Simulation summary

| Crystal | Space group | Functional | Remark | Result |
|---|---|---|---|---|
| trigonal SnNi9 | P-3m1, trigonal | DFT-r2SCAN | the magnetic order is undecided | maximum local magnetic moment 0.85 μ_B; spontaneous magnetization 0.00 T; abs(P(E_F)) 0.0 %; energy of the lowest non-ferromagnetic order relative to the ferromagnetic state -2 meV per magnetic atom |
| FeGeF6 | R-3 | DFT-r2SCAN | - | crystal density 4.14 g/cc; signed distance to the hull of all other phases (positive above) -41 meV/atom; E_coh per atom 4.29 eV atom⁻¹ |
| AcOI | P4/nmm | DFT-PBE | - | atomic volume 31.9 Å³/atom |
| tetragonal RhRuZr4 | I422, tetragonal | DFT-r2SCAN | - | atomic volume 20.2 Å³/atom |
| CoCrO3 | R3c | r2SCAN+U | - | maximum local magnetic moment 2.40 μ_B; spontaneous magnetization 0.76 T; energy of the lowest non-ferromagnetic order relative to the ferromagnetic state 21 meV per magnetic atom |
| La4BiO4I | Cmmm | DFT-PBE | - | crystal density 6.79 g/cc; signed distance to the hull of all other phases (positive above) -39 meV/atom; E_coh per atom 6.14 eV atom⁻¹ |
| ScCrFeSi2 | Cmme | DFT-r2SCAN | - | crystal density 4.65 g/cc; E_coh per atom 4.76 eV atom⁻¹; DOS at the Fermi level 0.395 per eV per atom |
| cubic CoTlF6 | Fm-3m, cubic | r2SCAN+U | - | maximum local magnetic moment 3.12 μ_B; spontaneous magnetization 0.00 T; energy of the lowest non-ferromagnetic order relative to the ferromagnetic state -34 meV per magnetic atom |
| cubic NiSeS | P213, cubic | r2SCAN+rVV10 | - | atomic volume 16.6 Å³/atom |
| trigonal SnScTlS3 | P3m1, trigonal | DFT-r2SCAN | - | E_form -1.17 eV atom⁻¹ |
| monoclinic Cs2NiO4 | C2/m, monoclinic | r2SCAN+U | - | calculated lowest direct bandgap 0.89 eV |
| cubic Rb2SiF6 | Fm-3m, cubic | r2SCAN+rVV10 | - | calculated lowest direct bandgap 8.37 eV |